Simulation summary

With r2SCAN+U with independent particles and r2SCAN+U's gap, at long wavelengths, we obtain for monoclinic GeO9V3 (Cc) an IPA birefringence Δn(0) in the static limit of 0.230 and an index of refraction n(λ → ∞) at the independent-particle level of 2.41.
Calculations on monoclinic Na2Nb6O24TiTl12 (C2/m) with r2SCAN with independent particles and HSE06's gap, at long wavelengths yield an IPA birefringence Δn(0) in the static limit of 0.070 and an index of refraction n(λ → ∞) at the independent-particle level of 2.07.
With r2SCAN with independent particles and HSE06's gap, at long wavelengths, we obtain for rhombohedral ordered Hf0.5Ti0.5SnO3 (R3) an IPA birefringence Δn(0) in the static limit of 0.097 and an index of refraction n(λ → ∞) at the independent-particle level of 2.03.
With r2SCAN with independent particles and HSE06's gap, at long wavelengths, we obtain for monoclinic mercurous tungstate (Hg2WO4) (C2/c) an IPA birefringence Δn(0) in the static limit of 0.500 and an index of refraction n(λ → ∞) at the independent-particle level of 2.28.
With r2SCAN with independent particles and HSE06's gap, at long wavelengths, we obtain for hexagonal As2I12Mg3 (P622) an IPA birefringence Δn(0) in the static limit of 0.023 and an index of refraction n(λ → ∞) at the independent-particle level of 1.82.
With r2SCAN with independent particles and HSE06's gap, at long wavelengths, we obtain for monoclinic Cl2P4SeSi (P2_1/c) an IPA birefringence Δn(0) in the static limit of 0.516 and an index of refraction n(λ → ∞) at the independent-particle level of 2.42.
With r2SCAN with independent particles and HSE06's gap, at long wavelengths, we obtain for tetragonal calcium metagermanate (CaGeO3) (I4_1/a) an IPA birefringence Δn(0) in the static limit of 0.000 and an index of refraction n(λ → ∞) at the independent-particle level of 1.80.
Calculations on trigonal CaSe2Si2 (P-3m1) with r2SCAN with independent particles and HSE06's gap, at long wavelengths yield an IPA birefringence Δn(0) in the static limit of 0.080 and an index of refraction n(λ → ∞) at the independent-particle level of 2.70.
Calculations on orthorhombic tin tungstate (SnWO4) (Pnna) with r2SCAN+U with independent particles and r2SCAN+U's gap, at long wavelengths yield an IPA birefringence Δn(0) in the static limit of 0.239 and an index of refraction n(λ → ∞) at the independent-particle level of 2.59.
Calculations on tetragonal BaSe7Tl4 (P42_12) with an independent-particle absorption spectrum (r2SCAN+rVV10, shifted to HSE06's gap) yield an IPA birefringence Δn(0) in the static limit of 0.467, a spread in the absorption edge across light polarizations of 0.19 eV, an index of refraction n(λ → ∞) at the independent-particle level of 3.35, an IPA optical dielectric constant of 11.24, a maximum theoretical power conversion efficiency (PCE) of a solar absorber layer 50 nm thick of 14.3 % and a calculated optical absorption edge minus bandgap of 0.12 eV.
Calculations on ZnGa4Se5 (P3m1) with r2SCAN with independent particles and HSE06's gap, at long wavelengths yield an IPA birefringence Δn(0) in the static limit of 0.015 and an index of refraction n(λ → ∞) at the independent-particle level of 2.71.
With r2SCAN+rVV10 with independent particles and HSE06's gap, at long wavelengths, we obtain for Zn7Al2(Br2)2(OH)14Cl2F4 (P-1) an IPA birefringence Δn(0) in the static limit of 0.657 and an index of refraction n(λ → ∞) at the independent-particle level of 1.85.
Calculations on monoclinic Ge2O3Se (C2) with r2SCAN with independent particles and HSE06's gap, at long wavelengths yield an IPA birefringence Δn(0) in the static limit of 0.293 and an index of refraction n(λ → ∞) at the independent-particle level of 1.91.
Calculations on Ga3B17N18 (Amm2) with r2SCAN with independent particles and HSE06's gap, at long wavelengths yield an IPA birefringence Δn(0) in the static limit of 0.277 and an index of refraction n(λ → ∞) at the independent-particle level of 1.67.
Calculations on orthorhombic indium monosulfide with r2SCAN with independent particles and HSE06's gap, at long wavelengths yield an IPA birefringence Δn(0) in the static limit of 0.299 and an index of refraction n(λ → ∞) at the independent-particle level of 2.89.
Calculations on triclinic Al2Br4Cl2F4H14Mg2O14Zn5 (P1) with r2SCAN+rVV10 with independent particles and HSE06's gap, at long wavelengths yield an IPA birefringence Δn(0) in the static limit of 0.469 and an index of refraction n(λ → ∞) at the independent-particle level of 1.76.